We ran EV93 on the (001) face of RbZnI3 (rubidium zinc iodide) (#12) (film thickness 17.5 Å) and found that its CBM depth below vacuum is 2.0 eV.

When the (11-20) surface of Y2LuScO6 (P-6m2) (7.2 Å film) is calculated with r²SCAN+D3(BJ)-ATM, the CBM depth below vacuum is 1.5 eV.